With r²SCAN, we obtain for La$_{2}$Rh$_{4}$AuSb$_{3}$ (space group P-4m2) a mean interband ε2 from 800 to 2500 nm of 32.
Calculations on TaPd$_{4}$Au$_{3}$ (space group C2/m) with r²SCAN yield a mean interband ε2 from 800 to 2500 nm of 40.
With r²SCAN, we obtain for La3NiGa3Sn2 (space group P-62m) a mean interband ε2 from 800 to 2500 nm of 28.
With r²SCAN, we obtain for TiPd8Ge2 (space group C2/m) a mean interband ε2 from 800 to 2500 nm of 44.
Calculations on Sr$_{5}$Au$_{2}$N$_{2}$ (space group C2/m) with r2SCAN+rVV10 yield a mean interband ε2 from 800 to 2500 nm of 12.
Calculations on MgMo6S8 (space group R-3) with r²SCAN yield a mean interband ε2 from 800 to 2500 nm of 4.3.
Calculations on LaAg2Bi2 (space group Cmcm) with r2SCAN+rVV10 yield a mean interband ε2 from 800 to 2500 nm of 24.
With r²SCAN, we obtain for UFeSi (space group Pnma) a mean interband ε2 from 800 to 2500 nm of 42.
With r²SCAN, we obtain for Pd9PtBi2 (space group P4/mmm) a mean interband ε2 from 800 to 2500 nm of 64.
With r²SCAN, we obtain for Pd$_{12}$CuIn$_{3}$ (space group P4/mmm) a mean interband ε2 from 800 to 2500 nm of 49.
With r²SCAN, we obtain for CaZn$_{2}$Sn$_{2}$ (space group P4/nmm) a mean interband ε2 from 800 to 2500 nm of 14.
With r²SCAN, we obtain for Y$_{4}$ZnPSe$_{2}$ (space group P2/m) a mean interband ε2 from 800 to 2500 nm of 22.
Calculations on LaY3Al4 (space group P4/mmm) with r²SCAN yield a mean interband ε2 from 800 to 2500 nm of 24.
Calculations on Y$_{2}$IrSn$_{4}$ (space group Amm2) with r²SCAN yield a mean interband ε2 from 800 to 2500 nm of 28.
With r²SCAN, we obtain for ordered Zr$_{0.25}$Ti$_{0.75}$As$_{0.5}$P$_{0.5}$ (space group P3m1) a mean interband ε2 from 800 to 2500 nm of 34.
With r²SCAN, we obtain for Ba$_{4}$Hg$_{3}$Tl (space group I4/mmm) a mean interband ε2 from 800 to 2500 nm of 28.
Calculations on Sc$_{2}$NiSi$_{3}$ (space group Fmmm) with r²SCAN yield a mean interband ε2 from 800 to 2500 nm of 21.
Calculations on Hf$_{3}$Pd$_{2}$N (space group Cmmm) with r²SCAN yield a mean interband ε2 from 800 to 2500 nm of 29.
Calculations on DyCuSn (space group P6$_{3}$mc) with r²SCAN yield a mean interband ε2 from 800 to 2500 nm of 12.
With r²SCAN, we obtain for ScNb2C3 (space group Pnma) a mean interband ε2 from 800 to 2500 nm of 23.
With r2SCAN+rVV10, we obtain for SrCaIrZn (space group R3m) a mean interband ε2 from 800 to 2500 nm of 20.
With r²SCAN, we obtain for FeAl$_{3}$Si$_{2}$ (space group I4cm) a mean interband ε2 from 800 to 2500 nm of 19.
With r²SCAN, we obtain for Ag$_{4}$AuIn (space group C2/m) a mean interband ε2 from 800 to 2500 nm of 22.
Calculations on Ti$_{3}$CrCo$_{2}$ (space group Cmmm) with r²SCAN yield a mean interband ε2 from 800 to 2500 nm of 30.